Computed values

| crystal | symmetry | functional | hyperbolic bandwidth [eV] | metric chroma (C*) | lightness in CIE L*a*b* colour space | a* value | yellowness (b*) | plasma energy (minimum over polarisation directions) [eV] |
|---|---|---|---|---|---|---|---|---|
| Mg3HfPt4 | Pmma, No. 51 | r2SCAN meta-GGA | 0.00 | 4 | 82 | 0.00 | 4 | 4.13 |
| MnFeB2 | Amm2 | r2SCAN meta-GGA | 0.00 | 2 | 77 | 1 | 2 | 4.66 |
| Sc3Ni4Ge4 | Immm, No. 71 | r2SCAN meta-GGA | 0.00 | 2 | 76 | -1 | 1 | 2.11 |
| HfCuGeAs | P4/nmm, No. 129 | r2SCAN meta-GGA | 0.00 | 2 | 74 | -2 | -1 | 1.68 |
| Ca2Au3Ga2 | Cmcm, No. 63 | r2SCAN meta-GGA | 0.00 | 3 | 78.6 | 1 | 3 | 3.51 |
| η-Zr3V3N | - | r2SCAN meta-GGA | 0.00 | 2 | 80 | 1 | 2 | 1.38 |
| Ta4MoFe | P4/mmm, No. 123 | r2SCAN meta-GGA | 0.00 | 3 | 80 | 2 | 2 | 2.87 |
| Ca2NiPd2 | Immm, No. 71 | r2SCAN meta-GGA | 0.00 | 3 | 77 | 3 | -1 | 2.85 |
| CaNiIn4 | Cmcm | r2SCAN meta-GGA | 0.00 | 2 | 84.1 | 1 | 2 | 4.23 |
| Nb4AlC3 MAX phase | - | r2SCAN meta-GGA | 0.00 | 1 | 80.4 | 1 | 1 | 2.14 |
| Sc2TiIr5B2 | P4/mbm, No. 127 | r2SCAN meta-GGA | 0.56 | 0.0 | 76 | 0.00 | 0.0 | 0.86 |
| Mg4In3 | Immm, No. 71 | r2SCAN meta-GGA | 0.00 | 1 | 94 | -1 | 1 | 7.58 |